Computed values

ScNbO4 [No. 30]
functional: DFT (r2SCAN)
centroid of the Sc-projected phonon DOS: 268 cm⁻¹
centroid of the Nb-projected phonon DOS: 252 cm⁻¹
centroid of the O-projected phonon DOS: 440 cm⁻¹

scheelite GdVO4
functional: DFT (r2SCAN)
centroid of the Gd-projected phonon DOS: 128 cm⁻¹
centroid of the V-projected phonon DOS: 408 cm⁻¹
centroid of the O-projected phonon DOS: 434 cm⁻¹

Hg2CdTe3 [No. 9]
functional: r2SCAN+rVV10
centroid of the Hg-projected phonon DOS: 58 cm⁻¹
centroid of the Cd-projected phonon DOS: 94 cm⁻¹
centroid of the Te-projected phonon DOS: 109 cm⁻¹

Lu2W3O12 [No. 60]
functional: DFT (r2SCAN)
centroid of the Lu-projected phonon DOS: 133 cm⁻¹
centroid of the W-projected phonon DOS: 206 cm⁻¹
centroid of the O-projected phonon DOS: 443 cm⁻¹

Na4FePtO6 [No. 5]
functional: r2SCAN+U
mean phonon frequency: 312 cm⁻¹
Debye temperature θ_D from the average phonon frequency: 599 K
width of the largest phonon bandgap: 0 cm⁻¹
zero-point energy: 58.0 meV/atom
mass-specific isochoric heat capacity at 298 K: 0.556 J g⁻¹ K⁻¹

Y3BiO7 [P-1]
functional: DFT (r2SCAN)
centroid of the Y-projected phonon DOS: 183 cm⁻¹
centroid of the Bi-projected phonon DOS: 164 cm⁻¹
centroid of the O-projected phonon DOS: 402 cm⁻¹

RbEuO2 [No. 166]
functional: DFT (r2SCAN)
centroid of the Rb-projected phonon DOS: 92 cm⁻¹
centroid of the Eu-projected phonon DOS: 135 cm⁻¹
centroid of the O-projected phonon DOS: 307 cm⁻¹

BaPb2(CO3)2F2 [No. 166]
functional: r2SCAN+rVV10
centroid of the Ba-projected phonon DOS: 85 cm⁻¹
centroid of the Pb-projected phonon DOS: 83 cm⁻¹
centroid of the C-projected phonon DOS: 996 cm⁻¹
centroid of the O-projected phonon DOS: 487 cm⁻¹
centroid of the F-projected phonon DOS: 213 cm⁻¹